Computed values

## Sc₂YN₃ [P-3m1, #164], ε_biax = -4.5% in the (0001) plane, all other strains zero
MACE-MPA-0 (machine-learned potential) results
energy relative to the unstrained structure: 79.57 meV/atom
average in-plane normal stress (+ tensile, − compressive): -24.76 GPa

## InPd [P-3m1, #164]
PBE results
D(E) averaged from about 0.2 eV below to about 0.2 eV above E_F: 0.451 states/eV per atom

## Mg₃SSeTe [P3m1, #156], uniaxial strain ∥ [11-20]: +0.5%
PBE results
electron effective mass: 0.21 m0

## ZrHfSr₃O₇ [I4mm, #107], keeping the Sr₃HfTiO₇ lattice
WC results
electron effective mass: 0.48 m0

## SnSi₂Ge₃ [Imm2, #44], (001)-plane biaxial strain: -1.2%
SevenNet-0 (machine-learned potential) results
energy relative to the unstrained structure: 1.595 meV/atom
average in-plane normal stress (+ tensile, − compressive): -0.895 GPa

## TaWMoS6 [P3m1], +1.5% biaxial strain in the (0001) plane, other dimensions held
rVV10 results
D(E) averaged from about 0.2 eV below to about 0.2 eV above E_F: 0.289 states/eV per atom
energy relative to the unstrained structure: 6.971 meV/atom
average in-plane normal stress (+ tensile, − compressive): 3.780 GPa

## W2Si3Ge [Amm2]
PET-MAD-S 1.6 (machine-learned potential) results
mean atomic volume: 14 Å3/atom

## Al₄GaSb₅ [Imm2, #44], (010)-plane biaxial strain: -0.75%
PBEsol results
mean atomic volume: 29 Å3/atom

## ScMgKN₂ [P-4m2, #115], ε = +2.4% along [001], all other strain components zero
PBE+rVV10L results
energy relative to the unstrained structure: 2.080 meV/atom
σ_uniaxial (tensile > 0): 1.531 GPa

## TaTi [P-6m2, #187]
PBE results
mean atomic volume: 18 Å3/atom

## IrCuAl [C2/m], at 4 GPa
r2SCAN results
longest Ir bond length in the first coordination shell: 2.997 Å
volume change: -1.920 %

## Sn₄SSeTe₂ [Pm, #6], ε_biax = +1.6% in the (001) plane, all other strains zero
GLLB-SC results
calculated bandgap: 1.1 eV

## RbCdSb [P4/nmm], -1.2% biaxial strain in the (001) plane
rSCAN results
mean atomic volume: 34 Å3/atom

## WTaO₅ [Amm2, #38], (100)-plane biaxial strain: +1.5%
PBEsol results
longest O bond length in the first coordination shell: 2.155 Å
ε_zz (z normal to the (100) plane): -0.163 %

## Nb₄TlO₅F [P4/mmm, #123]
LDA results
D(E) averaged from about 0.4 eV below to about 0.4 eV above E_F: 0.249 states/eV per atom

## VMo₂WS₈ [Pmm2, #25], (001)-plane biaxial strain: +4.5%
PBE+D3(BJ) results
D(E) averaged from about 0.4 eV below to about 0.4 eV above E_F: 0.253 states/eV per atom
energy relative to the unstrained structure: 26.62 meV/atom
average in-plane normal stress (+ tensile, − compressive): 5.051 GPa